Crystal, Space group, Functional, Result
Fe2TeSe3, Pm, DFT-r2SCAN, elastic constant C11 141 GPa; elastic constant C12 34.2 GPa; elastic constant C13 38.4 GPa; elastic constant C22 76.4 GPa; elastic constant C23 27.2 GPa; elastic constant C33 116 GPa
tetragonal TiTaIr₂ intermetallic, "P4/mmm, tetragonal", DFT-r2SCAN, elastic constant C11 471 GPa; elastic constant C12 129 GPa; elastic constant C13 211 GPa; elastic constant C33 418 GPa; elastic constant C44 115 GPa; elastic constant C66 75.5 GPa
orthorhombic La₃Zn₂In₃ intermetallic, "Cmcm, orthorhombic", DFT-r2SCAN, elastic constant C44 26.3 GPa; elastic constant C55 47.5 GPa; elastic constant C66 34.4 GPa
SrLaAg2, Fm-3m, DFT-r2SCAN, elastic constant C11 66.4 GPa; elastic constant C12 33.8 GPa; elastic constant C44 21.6 GPa
tetragonal palladium indium arsenide (Pd₇InAs₂), "I4/mmm, tetragonal", DFT-r2SCAN, elastic constant C11 200 GPa; elastic constant C12 130 GPa; elastic constant C13 135 GPa; elastic constant C33 185 GPa; elastic constant C44 54.4 GPa; elastic constant C66 45.3 GPa
monoclinic lanthanum ruthenium silicide (La₂Ru₂Si), "C2/c, monoclinic", DFT-r2SCAN, elastic constant C46 8.1 GPa
monoclinic Ag₅O₄Te, "C2/m, monoclinic", DFT-r2SCAN, elastic constant C11 132 GPa; elastic constant C12 66.3 GPa; elastic constant C13 76.9 GPa; elastic constant C22 185 GPa; elastic constant C23 51.6 GPa; elastic constant C33 156 GPa
tetragonal titanium vanadium germanide (TiVGe), "I4/mmm, tetragonal", DFT-r2SCAN, elastic constant C11 185 GPa; elastic constant C12 154 GPa; elastic constant C13 77.1 GPa; elastic constant C33 316 GPa; elastic constant C44 88.3 GPa; elastic constant C66 155 GPa
monoclinic nickel iridium germanide (Ni₃IrGe₄), "Pm, monoclinic", DFT-r2SCAN, elastic constant C46 4.5 GPa
orthorhombic vanadium ruthenium phosphide (V₂Ru₅P), "Pbam, orthorhombic", DFT-r2SCAN, elastic constant C44 165 GPa; elastic constant C55 183 GPa; elastic constant C66 125 GPa
triclinic C₁₈H₁₂AuS₁₂, "P1̄, triclinic", r²SCAN+rVV10, elastic constant C24 -1.0 GPa; elastic constant C25 -1.2 GPa; elastic constant C26 -0.1 GPa; elastic constant C34 16.6 GPa; elastic constant C35 -8.2 GPa; elastic constant C36 -3.7 GPa
orthorhombic magnesium iridium platinum boride (MgIrPtB), "Amm2, orthorhombic", DFT-r2SCAN, elastic constant C44 73.4 GPa; elastic constant C55 81.4 GPa; elastic constant C66 79.4 GPa